r2SCAN gives Ru substituting for Si at the (101) twin boundary in C54 TiSi2 (2.49 solute atoms per nm², with a the shortest axis and c the longest) a shortest Ru-Si distance of 2.39 Å, a shortest Ru-Ti distance of 2.60 Å, a Bader charge of the Ru solute of -1.14 e and an expansion normal to the boundary, relative to the clean one of 0.08 Å.
r2SCAN predicts that Ru substituting for Co at the Σ9 (221)[1-10] symmetric tilt grain boundary of fluorite CoSi2 (boundary loaded with 0.79 solute atoms per nm²) has a shortest Ru-Si distance of 2.35 Å, a shortest Ru-Co distance of 2.72 Å, a Bader charge of the Ru solute of -1.20 e and an expansion normal to the boundary, relative to the clean one of 0.01 Å.